Calculated properties

* Au [Fm-3m], free-standing 0.47 nm diameter [100] nanowire, 4 atoms per repeat: RPBE on rescaled r²SCAN geometries g(EF), electronic density of states per atom at the Fermi level 0.693 states/(eV atom)
* gas-phase reaction Mg(NEt2)2 → Mg(NHEt)(NEt2) + C2H4: r²SCAN-D4//PBE0-D3(BJ) (remark: not checked against measurements) reaction enthalpy ΔHr at T = 298 K 90.7 kJ/mol
* tetragonal SnP, r²SCAN geometry: PBEsol + Boltzmann transport with a constant relaxation time (remark: the same calculation in r2SCAN missed its lab check on Hall coefficients for a constant mean free path; so anisotropic that a polycrystal's value can lie far from the mean) normal Hall coefficient at 295 K (low field along a, negative for n-type conduction) -3.38 ×10⁻¹⁰ m³/C, low-field ordinary RH (295 K, H ∥ c) -2.13 ×10⁻¹⁰ m³/C, ordinary ⟨RH⟩ (295 K, B → 0, orientation average) -2.96 ×10⁻¹⁰ m³/C
* hydroxylated m-HfO2(-111) surface (OH coverage: 2.3 nm⁻² terminal, 2.3 nm⁻² bridging), band of the rock of CH3 bonded to Si (the higher in wavenumber of 2 such; 3 modes per cell) at the reacting site after the step O-H* + SiMe2(NMe2)2 → O-SiMe2(NMe2)* + HNMe2, supercell cross-section 1.3 nm²: PBEsol (remark: such values missed their lab check in r2SCAN+rVV10; the product may have lower forms) ω_harm (intensity-weighted mean) 786 cm⁻¹
* VN [P-6m2, #187], vacancy-mediated migration of copper, replacing nitrogen, with a nitrogen-site vacancy as its partner: HSE06 on r²SCAN geometries (remark: not checked against measurements; an upper bound; a hybrid on so coarse a k-mesh is unreliable in a metal; activation energies built on it missed their lab check) barrier to migration parallel to the (001) plane 2.76 eV
* bare a-InGaZnO4 surface, O atom (bonded to Ru, and to Ga of the surface) of intact adsorbed RuO4, θ = 0.86 nm⁻²: r²SCAN+rVV10 (remark: one small patch, and a learned potential made the glass) bond length d(O-Ru) 1.75 Å, r(O_ads–Ga_surf) 2.24 Å, height above the topmost non-hydrogen atom of the adsorbate-free surface 0.0 Å
* SiI3N(CH3)2(ads) on TiSi2(021) (C49 structure, Si termination, a < c < b): rev-vdW-DF2 (remark: this method missed its lab check on binding energies; some starts fell apart, so it may be short-lived) harmonic free energy of adsorption at 10 Pa and 200 °C 0.56 eV, harmonic free energy of adsorption at 10 Pa and 300 °C 0.86 eV, harmonic free energy of adsorption at 10 Pa and 400 °C 1.15 eV
* Ce-doped polar orthorhombic (Pca2_1) HfO2 with Ce on 6.25% of cation sites, the dopants filling adjacent cation planes normal to the polar phase's c axis in turn, Hf30Ce2O64 cell at zero stress, coherent polarization reversal via the tetragonal structure: PBEsol (remark: not checked against measurements) ferroelectric switching energy barrier 62.3 meV per formula unit, end-point energy difference of the switching path (final minus initial) at fixed dopant arrangement 0.0 meV per formula unit, Psp (half the switching charge along c) 51.7 μC cm⁻²
* monoclinic polymorph of Hf0.5Zr0.5O2 (space group P21/c), -3% biaxial strain relative to the polar phase's (001) plane, lowest-energy orientation for this phase, one Hf16Zr16O64 SQS cell: r²SCAN+rVV10 effective coordination number of Hf 6.6, average length of bonds to Hf 2.101 Å, effective coordination number of Zr 6.6, average length of bonds to Zr 2.112 Å, effective coordination number of O 3.4, average length of bonds to O 2.106 Å
* second transition state in the aqueous cleavage of the Si-H bond of SiH(SiH3)2-H (a cluster model of silicon) by HO2⁻ (keeping its O-O bond), 3 further explicit waters, etchant at 1 mol/L, associative path; at this point: Si-H breaks and H transfer: B3LYP-D4/C-PCM silicon–hydrogen separation along the bond to the leaving group 1.979 Å, imaginary-mode frequency νi (magnitude) 998 cm⁻¹
* CH3I* on Si-terminated IrSi(011) (setting with b < a < c): rev-vdW-DF2 (remark: this method missed its lab check on binding energies) harmonic free energy of adsorption at 10 Pa and 200 °C 0.47 eV, harmonic free energy of adsorption at 10 Pa and 300 °C 0.69 eV, harmonic free energy of adsorption at 10 Pa and 400 °C 0.91 eV
* bare W(110), tetrakis(dimethylamido)hafnium adsorbed on a full inhibitor layer of thiophene (bound by thiophene → C4H4S*; 2.7 per nm²), 1.48 nm² cell: transition-state theory on optB88-vdW//r²SCAN+rVV10 (remark: not checked against measurements; with estimated vibrations) Arrhenius desorption activation energy of the intact molecule at 250 °C 1.02 eV, decadic logarithm of the molecular desorption rate constant in s⁻¹ at 150 °C 6.9, decadic logarithm of the molecular desorption rate constant in s⁻¹ at 250 °C 9.2, decadic logarithm of the molecular desorption rate constant in s⁻¹ at 350 °C 10.8